Computed values

With r²SCAN, we obtain for Al2NP in P3m1 (at 1.5 GPa) a frequency of the lowest Γ-point optical mode (negative values denote imaginary frequencies) of 70.38 cm^-1.
Calculations on Ti2AgNiAl2 in P-6m2 with PBEsol yield a frequency of the lowest Γ-point optical mode (negative values denote imaginary frequencies) of 90.51 cm^-1.
With HSE06, we obtain for Na2NiZnO4 in P2/m a frequency of the lowest Γ-point optical mode (negative values denote imaginary frequencies) of 127.2 cm^-1.
With PBEsol, we obtain for InGa3PBi3 in P3m1 a frequency of the lowest Γ-point optical mode (negative values denote imaginary frequencies) of 19.35 cm^-1.
With HSE06, we obtain for WIn2PO8 in Cmmm a frequency of the lowest Γ-point optical mode (negative values denote imaginary frequencies) of 75.03 cm^-1.
Calculations on CuAl2-type In2Cu in I4/mcm (under +1.5% shear between [001] and [100]) with HISS yield a frequency of the lowest Γ-point optical mode (negative values denote imaginary frequencies) of 69.70 cm^-1.
Calculations on Pd2Ni4ZnCd5 in I4/mmm (under 6 GPa pressure) with PBEsol yield a frequency of the lowest Γ-point optical mode (negative values denote imaginary frequencies) of 83.01 cm^-1.
With MACE-MPA-0 (machine-learned potential), we obtain for GaAl2As2Sb in Pm a frequency of the lowest Γ-point optical mode (negative values denote imaginary frequencies) of 47.50 cm^-1.
With vdW-DF3-opt1, we obtain for CsRbMg2Sb2 in P4mm a frequency of the lowest Γ-point optical mode (negative values denote imaginary frequencies) of 56.97 cm^-1.
Calculations on BaLaH5 in C2/c with PBEsol yield a frequency of the lowest Γ-point optical mode (negative values denote imaginary frequencies) of -367.2 cm^-1, a mean electronic dielectric constant ε∞ of 5.079 and a n∞ (orientational average) of 2.254.
With PBEsol, we obtain for Cu2AgZn in P4mm a frequency of the lowest Γ-point optical mode (negative values denote imaginary frequencies) of 111.5 cm^-1.
With PBEsol, we obtain for beta′-molybdenum(VI) oxide (under biaxial strain of +1% in the (001) plane) a frequency of the lowest Γ-point optical mode (negative values denote imaginary frequencies) of -66.64 cm^-1.
With MACE-MPA-0 (machine-learned potential), we obtain for Ti2CP in P63/mmc a frequency of the lowest Γ-point optical mode (negative values denote imaginary frequencies) of 144.8 cm^-1.
With PBEsol, we obtain for InGaAl2N4 in R-3m (under 10 GPa pressure) a frequency of the lowest Γ-point optical mode (negative values denote imaginary frequencies) of 115.1 cm^-1, an average lattice thermal conductivity at 300 K of 15.79 W/m·K, a lattice thermal conductivity perpendicular to the c axis at 300 K of 17.86 W/m·K, a κph ∥ c at 300 K of 11.64 W/m·K and an average κL at 300 K (isotopically pure) of 15.87 W/m·K.
Calculations on CdLaZnIn2 in I-4m2 with PET-MAD-S 1.6 (machine-learned potential) yield a frequency of the lowest Γ-point optical mode (negative values denote imaginary frequencies) of 34.17 cm^-1.
With PBEsol, we obtain for In4AuSb5 in Imm2 a frequency of the lowest Γ-point optical mode (negative values denote imaginary frequencies) of 20.24 cm^-1.
Calculations on MgYZn2Pb in I-4m2 with HSEsol yield a frequency of the lowest Γ-point optical mode (negative values denote imaginary frequencies) of 71.29 cm^-1.
Calculations on PoCl in C2/m (under biaxial strain of +1.5% in the (001) plane) with LDA (remark: doubtful: it relaxed to a cell whose proportions differ from the given one's by over 8%) yield a frequency of the lowest Γ-point optical mode (negative values denote imaginary frequencies) of 34.44 cm^-1.
With r2SCAN+D3(BJ), we obtain for β-gallium selenide in P63/mmc (uniaxially strained by +1.5% along [1-100]) a frequency of the lowest Γ-point optical mode (negative values denote imaginary frequencies) of 17.26 cm^-1.
Calculations on Ba2HgTe2F2 in P-4m2 with r²SCAN yield a frequency of the lowest Γ-point optical mode (negative values denote imaginary frequencies) of 38.00 cm^-1.
Calculations on CdTl4Sb4S in R3m with PBEsol yield a frequency of the lowest Γ-point optical mode (negative values denote imaginary frequencies) of 17.61 cm^-1.
With SG4, we obtain for Li2Ca2SbBi in P-6m2 a frequency of the lowest Γ-point optical mode (negative values denote imaginary frequencies) of -64.29 cm^-1.
Calculations on YZrB4 in Immm with PBEsol yield a frequency of the lowest Γ-point optical mode (negative values denote imaginary frequencies) of 204.1 cm^-1, a λ of 0.246 and an electron mean free path at 300 K of 16.65 nm.
Calculations on NbVMo2 in F-43m with PBEsol yield a frequency of the lowest Γ-point optical mode (negative values denote imaginary frequencies) of 218.7 cm^-1 and an electron mean free path at 300 K of 11.97 nm.
Calculations on SrNiZnAl2 in I4mm with HSE06 yield a frequency of the lowest Γ-point optical mode (negative values denote imaginary frequencies) of 112.0 cm^-1.
Calculations on In3SbS2 in Immm (under 0.5 GPa pressure) with HSE06 yield a frequency of the lowest Γ-point optical mode (negative values denote imaginary frequencies) of -69.41 cm^-1.
Calculations on HfZrGe2O8 in I-4m2 (+3% biaxial strain in the (100) plane) with PBEsol yield a frequency of the lowest Γ-point optical mode (negative values denote imaginary frequencies) of 126.4 cm^-1, a mean electronic dielectric constant ε∞ of 4.536 and a n∞ (orientational average) of 2.130.
With SevenNet-0 (machine-learned potential), we obtain for Sn3Ge2Si in I-4m2 a frequency of the lowest Γ-point optical mode (negative values denote imaginary frequencies) of 48.50 cm^-1.
Calculations on Ru5Ni in P-6m2 (under 20 GPa pressure) with HSE06 yield a frequency of the lowest Γ-point optical mode (negative values denote imaginary frequencies) of 91.16 cm^-1.
Calculations on LuRh2PtB in P4/mmm with PBEsol yield a frequency of the lowest Γ-point optical mode (negative values denote imaginary frequencies) of 87.21 cm^-1.
With rVV10, we obtain for As4Se5 in P21/m (under 3 GPa pressure) a frequency of the lowest Γ-point optical mode (negative values denote imaginary frequencies) of 16.01 cm^-1.
Calculations on V3Mo2 in I4/mmm with PET-OMAD-S (machine-learned potential) yield a frequency of the lowest Γ-point optical mode (negative values denote imaginary frequencies) of 104.1 cm^-1.